DFT results

Calculations on rhombohedral Ba3Au4 in #148 with r2SCAN meta-GGA yield a Bader partial charge averaged over Ba sites of 1.30 e and a Bader partial charge averaged over Au sites of -0.97 e.

With r2SCAN meta-GGA, we obtain for orthorhombic YAuAl in #62 an unscreened Drude plasma frequency ħω_p of 3.62 eV, a smallest principal Drude plasma energy ħω_p of 2.89 eV, an energy of the lowest plasmon mode of 13.49 eV, a localized surface plasmon resonance quality factor −ε1/ε2 at 633 nm of 0.24, a solar absorptivity of the opaque material of 43 % and a visible light transmittance of a 10 nm film of 32 %.

With r2SCAN+rVV10, we obtain for monoclinic Tl2Pb3Br8 in #12 a main component Vzz of the EFG tensor at Tl of -4.11 ×10²¹ V/m² and an EFG asymmetry (Tl) of 0.08.

With r2SCAN meta-GGA, we obtain for hexagonal Au6Ga2Al in #189 an Au 5d PDOS at EF (states/eV/Au atom) of 0.087, a Ga 4s PDOS at EF (states/eV/Ga atom) of 0.13, a Ga 4p PDOS at EF (states/eV/Ga atom) of 0.32 and an Al 3p PDOS at EF (states/eV/Al atom) of 0.22.

Calculations on UMo5O16 in P2 with HSE06 hybrid DFT yield a max abs(m) in U atomic spheres of 0.92 μ_B and a max abs(m) in Mo atomic spheres of 0.41 μ_B.

Calculations on tetragonal K2Mg5Sn3 in #139 with r2SCAN meta-GGA yield a bulk modulus B0 of 25 GPa.

Calculations on orthorhombic Mn2Pd6Au in #69 with r2SCAN meta-GGA yield a logarithmic derivative of the magnetic moment with respect to volume of 0.34 and a bulk modulus −V(∂P/∂V) of 159 GPa.

With r2SCAN meta-GGA, we obtain for orthorhombic Hf6C4P in #63 a DOS at EF of 0.17 per eV per atom.